First-principles data

Q: What does r²SCAN0 give for KSbSe2 (space group P-1)?
A: The calculated minimum vertical gap between the valence and conduction bands is 2.99 eV.

Task: estimate the PBE+U result for Cr₂SiO₄ (space group Fddd).
Answer: calculated minimum vertical gap between the valence and conduction bands 2.51 eV

Task: estimate the LC-ωPBE result for CdEr₂S₄ (space group Fd3̄m) (on the r2SCAN structure) (remark: 4f levels left out).
Answer: calculated minimum vertical gap between the valence and conduction bands 6.96 eV
In experiments on it, the band gap is 1.8 eV (spinel).

Q: What does DD-RSH-CAM with spin-orbit coupling give for NbI₅ (space group P1̄) (on the r2SCAN+rVV10 structure)?
A: The calculated minimum vertical gap between the valence and conduction bands is 1.36 eV.

Q: What does hybrid DFT (HSE06) give for rutile ZnF₂?
A: The calculated minimum vertical gap between the valence and conduction bands is 6.16 eV.
Experimentally, it has a band gap of 7.0 eV.

Task: estimate the vdW-DF-cx result for NaGe₃P₃ (space group Pmc2₁).
Answer: calculated minimum vertical gap between the valence and conduction bands 1.41 eV

Q: What does hybrid DFT (HSE06) give for Ba₄Ge₃S₉Cl₂ (space group P6₃)?
A: The calculated minimum vertical gap between the valence and conduction bands is 3.91 eV.
In the lab, it shows a band gap of 2.91 eV (hexagonal).

Q: What does B3LYP give for 2H-MoSe₂ (on the r2SCAN+rVV10 structure) (remark: it relaxed far from the starting structure)?
A: The calculated minimum vertical gap between the valence and conduction bands is 2.24 eV.
Experiment gives MoSe2 (P63/mmc) a smallest direct gap of 1.55 eV (single crystal, 300 K, A exciton transition energy, exciton binding not added, piezoreflectance).